{"formula": "PdAuAg6", "sg": "P4/mmm", "case": "-1.6% biaxial strain in the (001) plane", "xc": "LAK", "atomic volume [Å³/atom]": 19}
{"formula": "trigonal Cd2Zn6S5Se3", "sg": "P3m1, No. 156", "case": "+1.5% biaxial strain in the (11-20) plane", "xc": "MACE-MPA-0 (machine-learned potential)", "atomic volume [Å³/atom]": 23}
{"formula": "MoReSe4", "sg": "P-6m2", "xc": "rev-vdW-DF2", "atomic volume [Å³/atom]": 20}
{"formula": "monoclinic PdCo2Ni", "sg": "P2_1/m, No. 11", "xc": "PET-OMat-S (machine-learned potential)", "atomic volume [Å³/atom]": 12}